formula; case; functional; remark; ⁷¹Ga NMR quadrupolar coupling parameter C_Q [MHz]
amorphous Ga-Zn-O with Ga:Zn = 5:1; "Ga atom (bonded to 4 O; 3.74 Å from the defect) at an O vacancy (charge 0; the missing O was bonded to 3 Ga and 1 Zn; nearest metals Ga at 1.4 Å, Ga at 1.8 Å, Zn at 2.6 Å, Ga at 2.8 Å and Ga at 3.5 Å)"; HSE06 on r2SCAN geometries; "such values missed their lab check; a learned potential made the glass; includes a lasting rearrangement of the glass"; -23.1